Calculated properties

Compound, Space group, Functional, Computed E_gap [eV]
Ba2SrV2O8, R-3m, HSE, 5.45